DFT results

perovskite-type SrTiO3 in which calcium replaces 1 of the strontium atoms and zirconium replaces 1 of the titanium atoms in 8 formula units, space group P1, single quasi-random configuration, relaxed stress-free cell, referred to pseudocubic axes a ≤ b ≤ c by DFT (LDA) (remark: not checked against measurements; the perovskite cell's tilts and polarity may come from its cation order; the cell is polar, so this may be a frozen ferroelectric's response; omits the quantum motion that keeps real SrTiO3 non-polar; includes local shifts around the defects) -> ionic contribution to the polarization based on formal charges 13.4 μC/cm²